{"compound": "hexagonal C1 Sc1 Sn1 Zr1", "space_group": "P-6m2", "system": "(11-20) surface, 5.0 Å thick film", "method": "r2SCAN", "surface energy [J m-2]": 1.84}
{"compound": "monoclinic Nb9 Ta2", "space_group": "C2/m", "system": "(0 0 1) surface, 12.4 Å thick film", "method": "HSE06", "remark": "doubtful: it includes the strain energy of another functional's geometry", "surface energy [J m-2]": 2.69}
{"compound": "hexagonal C2 Ge1 In1 Ti4", "space_group": "P-6m2", "system": "(11-20) surface, 6.2 Å thick film", "method": "N12", "remark": "doubtful: it includes the strain energy of another functional's geometry", "surface energy [J m-2]": 2.42}
{"compound": "hexagonal Bi2 Ca3 Sb1", "space_group": "P63/mcm", "system": "(10-10) surface, 21.5 Å thick film", "method": "MACE-MPA-0 (machine-learned potential)", "surface energy [J m-2]": 0.57}